Task: estimate the DD-PBE0 result for the V_O+H complex in a-InSiO with In:Si = 5:1 (site average) (remark: a learned potential made the glass; not checked against measurements; leaves out levels buried in the valence band, so may be too shallow; some of its traps are shallow in r2SCAN, and may ionise in a larger cell).
Answer: filled Kohn-Sham defect level relative to the conduction band minimum (charge -1) -1.45 eV

Q: What does DD-PBE0 give for O-site vacancy in 5:1 In:La amorphous oxide (cation atomic ratio) (site average) (remark: a learned potential made the glass; leaves out levels buried in the valence band, so may be too shallow; some of its traps are shallow in r2SCAN, and may ionise in a larger cell)?
A: The filled Kohn-Sham defect level relative to the conduction band minimum (charge 0) is -1.64 eV.

Q: What does HSE06 (relaxed in HSE06) give for O vacancy in amorphous Ga–Sn–Zn–O with a cation ratio Ga:Sn:Zn of 1:2:4 (site average) (remark: a learned potential made the glass; probably too shallow; leaves out levels buried in the valence band, so may be too shallow; some of its traps are shallow in r2SCAN, and may ionise in a larger cell)?
A: The filled Kohn-Sham defect level relative to the conduction band minimum (charge 0) is -1.41 eV.

Q: What does r2SCAN give for interstitial H in amorphous In-Sn-Zn oxide (In:Sn:Zn = 4:1:1) (mean over sites) (remark: a learned potential made the glass; not checked against measurements; leaves out levels buried in the valence band, so may be too shallow; some of its traps are shallow in r2SCAN, and may ionise in a larger cell)?
A: The filled Kohn-Sham defect level relative to the conduction band minimum (charge -1, as a hydroxyl beside two trapped electrons) is -0.09 eV.

Task: estimate the HISS result for O vacancy in amorphous In–Ga–Sn–O with a cation ratio In:Ga:Sn of 4:1:1 (site average) (remark: a learned potential made the glass; leaves out levels buried in the valence band, so may be too shallow; some of its traps are shallow in r2SCAN, and may ionise in a larger cell).
Answer: filled Kohn-Sham defect level relative to the conduction band minimum (charge 0) -1.39 eV

Q: What does HSE06 (relaxed in HSE06) give for O-site vacancy in 1:1 Sn:Zn amorphous oxide (cation atomic ratio) (site average) (remark: a learned potential made the glass; probably too shallow; leaves out levels buried in the valence band, so may be too shallow; some of its traps are shallow in r2SCAN, and may ionise in a larger cell)?
A: The filled Kohn-Sham defect level relative to the conduction band minimum (charge 0) is -1.38 eV.

Task: estimate the HSE06 (relaxed in HSE06) result for interstitial hydrogen in amorphous indium aluminum oxide (In:Al = 2:1) (site average) (remark: a learned potential made the glass; not checked against measurements; leaves out levels buried in the valence band, so may be too shallow; some of its traps are shallow in r2SCAN, and may ionise in a larger cell).
Answer: filled Kohn-Sham defect level relative to the conduction band minimum (charge -1, as a hydroxyl beside two trapped electrons) -0.88 eV

Task: estimate the r2SCAN result for O vacancy in amorphous In–Mg–Zn–O with a cation ratio In:Mg:Zn of 3:1:2 (site average) (remark: a learned potential made the glass; probably too shallow; leaves out levels buried in the valence band, so may be too shallow; some of its traps are shallow in r2SCAN, and may ionise in a larger cell).
Answer: filled Kohn-Sham defect level relative to the conduction band minimum (charge 0) -0.52 eV

Q: What does HSE06 give for the V_O+H complex in a-InSiO with In:Si = 14:1 (site-averaged (5 sites), 4 In around each site) (remark: a learned potential made the glass; not checked against measurements; leaves out levels buried in the valence band; some of its traps are shallow in r2SCAN, and may ionise in a larger cell)?
A: The filled Kohn-Sham defect level relative to the conduction band minimum (charge -1) is -0.45 eV.

Task: estimate the HSE06 result for the V_O+H complex in a-InSnO with In:Sn = 9:1 (site average) (remark: a learned potential made the glass; not checked against measurements; leaves out levels buried in the valence band, so may be too shallow; some of its traps are shallow in r2SCAN, and may ionise in a larger cell).
Answer: filled Kohn-Sham defect level relative to the conduction band minimum (charge -1) -0.44 eV